Computed values

r2SCAN with spin–orbit coupling gives full-Heusler Fe2NbAl (Fm-3m) (remark: The undoped crystal's own electrons and holes change the coefficient by 10 μV/K or more up to 10¹⁸ per cm³ at 600 K and up to 10²⁰ at 900 K, and the second set's often at heavier doping and lower temperature too. Those values hang on the gap, and on giving electrons and holes the same relaxation time) an undoped Seebeck coefficient at 300 K of -20 uV/K, an undoped Seebeck coefficient at 600 K of 116 uV/K and an undoped Seebeck coefficient at 900 K of 103 uV/K.
r2SCAN gives HfSnO4 (I-4m2) a conduction-band Fröhlich electron–phonon coupling constant of 1.44, a polaronic binding energy of a conduction electron of 117 meV, a polaron effective mass m*_p (electron) of 0.58 m0, a hole Fröhlich coupling constant of 3.57, a binding energy of the hole polaron of 298 meV and a polaron effective mass m_p* (holes) of 6.0 m0.
r2SCAN gives Pd3Bi2S2 (I213) a highest phonon energy ħω_max of 40 meV.
r2SCAN gives PbZnF6 (R-3) a max. phonon frequency of 567 cm⁻¹, a highest LO phonon frequency at Γ of 561 cm⁻¹, a first moment of the normalized phonon density of states of 249 cm⁻¹, a Debye temperature from the mean phonon frequency of 478 K, a widest gap in the phonon density of states of 72 cm⁻¹ and a zero-point vibrational energy (ZPVE) of 46.4 meV per atom.